{"formula": "Sc4Pd3Ag", "sg": "P4/mmm", "xc": "r²SCAN", "states at the Fermi level per eV per atom of its element (Sc 3d)": 0.70, "states at the Fermi level per eV per atom of its element (Pd 4d)": 0.17, "states at the Fermi level per eV per atom of its element (Ag 4d)": 0.058}
{"formula": "Cs2SnSe2S", "sg": "C2/m", "xc": "r2SCAN+rVV10 shifted to the HSE06 gap", "refractive index at 589 nm (along b)": 2.01, "refractive index at 589 nm (at 59° from c)": 2.17, "refractive index at 589 nm (at 24° from a)": 2.24}
{"formula": "DyNi4Au", "sg": "F-43m", "xc": "r²SCAN", "permittivity at 633 nm (ε1)": -10, "permittivity at 633 nm (ε2)": 26}
{"formula": "YbPuRu2", "sg": "R-3m", "case": "99Ru Mössbauer spectrum", "xc": "r²SCAN", "isomer shift against Ru metal (Ru) [mm/s]": -0.25, "quadrupole coupling (Ru) [mm/s]": 1.10, "field gradient Vzz (Ru) [×10²¹ V/m²]": 14.2, "field gradient's asymmetry (Ru)": 0.00}
{"formula": "TlHgPuCl6", "sg": "P-31c", "xc": "r2SCAN+U", "magnetic moment [μB/atom]": 0.56}
{"formula": "HfNiSi", "sg": "Pnma", "xc": "r²SCAN", "absorption of a small sphere in water (400 to 700 nm) [μm²/μm³]": 13, "absorption of a small sphere in water (700 to 1350 nm) [μm²/μm³]": 3.8}
{"formula": "Cu2Al2TeS3", "sg": "C2", "xc": "r²SCAN", "bulk over shear modulus": 2.22, "longitudinal sound speed [km/s]": 5.45, "transverse sound speed [km/s]": 2.89, "mean sound speed [km/s]": 3.23, "Debye temperature [K]": 352, "minimum lattice thermal conductivity [W/(m K)]": 0.84}
{"formula": "CaSi(BO3)2", "sg": "R-3", "xc": "r2SCAN shifted to the HSE06 gap", "refractive index at long wavelengths": 1.70, "electronic permittivity": 2.88, "refractive index at 589 nm": 1.71, "birefringence at long wavelengths": 0.060, "birefringence at 589 nm": 0.062, "Abbe number": 79}
{"formula": "CaPt2ZnGa", "sg": "I-4m2", "xc": "r²SCAN", "mean interband ε2 from 800 to 2500 nm": 28}
{"formula": "Rb2VSe3", "sg": "C2/m", "xc": "HSE", "calculated band gap [eV]": 2.24}
{"formula": "Pt2Sb", "sg": "C2/m", "xc": "r²SCAN", "absorption of a small sphere in water (400 to 700 nm) [μm²/μm³]": 15, "absorption of a small sphere in water (700 to 1350 nm) [μm²/μm³]": 4.0}
{"formula": "YZn11Al", "sg": "C2/m", "xc": "r²SCAN", "reflectance (450 nm) [%]": 73, "reflectance (550 nm) [%]": 70, "reflectance (633 nm) [%]": 67, "reflectance (650 nm) [%]": 67}
{"formula": "AgNb(AsO4)2", "sg": "P-3m1", "xc": "r²SCAN", "mean Bader basin volume (Ag) [Å³]": 18.5, "mean Bader basin volume (Nb) [Å³]": 8.8, "mean Bader basin volume (As) [Å³]": 7.5, "mean Bader basin volume (O) [Å³]": 15.3}
{"formula": "Sc5TaCo6", "sg": "Immm", "xc": "r²SCAN", "site moments (Ta) [μB]": -0.32}
{"formula": "Y4CNS2", "sg": "P-3m1", "xc": "r²SCAN", "resistivity times mean free path along worst axis [×10⁻¹⁶ Ω m²]": 145}
{"formula": "Sc4RhPd2", "sg": "R-3m", "xc": "r²SCAN", "mean Bader basin volume (Sc) [Å³]": 12.0, "mean Bader basin volume (Rh) [Å³]": 24.3, "mean Bader basin volume (Pd) [Å³]": 31.8}
{"formula": "C8H6O2N2S4", "sg": "P-1", "xc": "r2SCAN+rVV10", "shear modulus [GPa]": 6.1, "Young's modulus [GPa]": 16.1, "Poisson ratio": 0.31, "density [g/cm³]": 1.82, "hydrostatic bulk modulus [GPa]": 13.1, "universal anisotropy index": 11}
{"formula": "Rb2AuTaTe4", "sg": "Fddd", "xc": "r2SCAN+rVV10", "mean Bader basin volume (Rb) [Å³]": 30.8, "mean Bader basin volume (Au) [Å³]": 27.6, "mean Bader basin volume (Ta) [Å³]": 18.0, "mean Bader basin volume (Te) [Å³]": 47.2}
{"formula": "CuIn2", "sg": "Fm-3m", "xc": "r²SCAN", "bulk modulus [GPa]": 70}
{"formula": "Hf5Co2Au", "sg": "I4/mcm", "xc": "r²SCAN", "unscreened plasma energy of free electrons [eV]": 2.59, "least unscreened plasma energy over polarisations [eV]": 2.28, "lowest plasmon [eV]": 15.94, "plasmonic quality −ε1/ε2 at 633 nm": 0.10, "sunlight absorbed by an opaque piece [%]": 43, "daylight through a 10 nm film [%]": 23}
{"formula": "MoCr2Ga", "sg": "Ama2", "xc": "r²SCAN", "magnetic moment [μB/atom]": 0.00}
{"formula": "La2AuZn", "sg": "Pmma", "xc": "r²SCAN", "wavelength (dip in reflectance) [nm]": 700, "reflectance (dip in reflectance) [%]": 57}
{"formula": "K6FeCl8", "sg": "Immm", "xc": "r2SCAN+U+rVV10", "mean Bader basin volume (K) [Å³]": 21.1, "mean Bader basin volume (Fe) [Å³]": 11.5, "mean Bader basin volume (Cl) [Å³]": 34.9}
{"formula": "CsYbTe4", "sg": "P4/nbm", "xc": "r2SCAN+rVV10", "band centre from the Fermi level (filled shells, Te 5s) [eV]": -10.82, "electrons per atom (filled shells, Te 5p)": 4.3, "band centre from the Fermi level (filled shells, Te 5p) [eV]": -2.32}